Simulation summary

With PBEsol+DMFT, we obtain for a neutral Mn vacancy in MnCo2Ga4 (P4/mmm) (28-atom cell) a largest screened d-shell local moment in the paramagnetic phase of 2.404 μ_B and a largest instantaneous d-shell magnetic moment of 2.873 μ_B.

With PBEsol, we obtain for Co substituting for Al in B20 PtAl (P213) (1 in 16) an average DOS within approximately ±0.4 eV of the Fermi level of 0.358 states/eV per atom, a spin polarisation near the Fermi level of -18.53 %, a M$_{tot}$ per cell of 2.691 μ_B and a maximum local spin moment of 1.881 μ_B.

With r2SCAN, we obtain for W2Mo (I4/mmm) a V/N of 15.8 Å³/atom.

With GAM, we obtain for a nanosheet of VPt$_{3}$S$_{3}$Se$_{5}$ (Cm, no. 8) (1L) (remark: doubtful: it includes the strain energy of another functional's geometry) a ΔH$_{f}$ of -0.13 eV per atom.

Calculations on InGa$_{5}$TeSe$_{5}$ (Cm, no. 8) with rVV10 yield a lowest zone-center optical phonon frequency (negative if imaginary) of 45.03 cm⁻¹.

Calculations on a nanosheet of SrGe$_{2}$I$_{6}$ (C2/m, no. 12) (2 ML) with rev-vdW-DF2 yield a cleavage energy of 0.19 J m-2.

Calculations on a thin (010)-oriented layer of La$_{3}$Bi$_{7}$ (≈13-Å-thick layer) with BEEF-vdW yield an average DOS within approximately ±0.2 eV of the Fermi level of 0.554 states/eV per atom.

Calculations on IrCuO$_{4}$ (I4$_{1}$md, no. 109) with PBEsol+DMFT yield a largest screened d-shell local moment in the paramagnetic phase of 0.012 μ_B and a largest instantaneous d-shell magnetic moment of 0.448 μ_B.

Calculations on Cl$_{\mathrm{Se}}$ in a sheet of HfSe$_{2}$ (1 out of 32) with HSE06 yield a computed gap between the highest occupied and lowest unoccupied levels of 0.000 eV.

Calculations on the Nb$_{3}$WMo$_{8}$ (001) surface (Immm, no. 71) (film 9.5 angstroms in thickness) with HSE06 yield a vacuum work function of 4.05 eV.

With HSE06, we obtain for the (110) surface of NiTeO4 (Imma) (8.5 Å film) (remark: not the ground state) a maximum local spin moment of 1.022 μ_B.

With HSE06, we obtain for La8Ru3Pt2 (P-1) an average DOS within approximately ±0.4 eV of the Fermi level of 0.527 states/eV per atom.